crystal	space group	case	theory	remark	result
rutile TiO2	P4_2/mnm	complex formed by an oxygen-site vacancy and gallium on the titanium site, charge 0, spin 1/2, about C1 symmetry, nucleus: Ti with 6 O at 2.00 to 2.02 Å, with the most spin	HSE06	hardly checked against measurements for such a metal; the defect's images may have set the spin's place; the orbital term is left out, and may be large	axial ⁴⁷Ti hyperfine coupling b (A∥ = a + 2b) 12.4 MHz
clean β-Si3N4(0001) surface	-	C atom (in CH3; bonded to 3 H, and to Si of the surface) of reacted SiMe3(NHSiMe3) (split into C5H16NSi2 (on N and Si) and CH3 (on Si)), adsorbate coverage of 0.67 per nm²	PBEsol ΔSCF on r²SCAN+rVV10 geometries	not checked against measurements; the surface is metastable, as it has a lower form; other products may be lower	core-level C 1s binding-energy shift (relative to C bonded to 3 H and Si in gaseous SiMe3(NHSiMe3)) -0.53 eV
defect complex of an oxygen vacancy and an added sulfur atom near the a-SiO2/a-InGaZnO4 heterointerface	-	0.8 Å from interface 1 on the amorphous InGaZnO4 side	TASK	one site in one model; a metastable level in HSE06; the glass itself may hold the carrier; the passivant doesn't stay bonded at the defect; includes a wider rearrangement of the stack; an unsure charge correction; its depth differs with its charge; the same calculation in HSE06 missed its lab check	transition level above valence band of amorphous InGaZnO4 (+5/+4) 0.94 eV
HfSiO4	I41/amd	Si on Hf's site next to a vacancy of Hf, charge 0, spin 1, about C1 symmetry, nucleus: Si with 4 O at 1.59 to 1.67 Å, part of the defect, 3.97 Å from the atom with the most spin	r²SCAN on HSE06 geometries	-	net spin on the atom (in its Voronoi cell) 0.000 electrons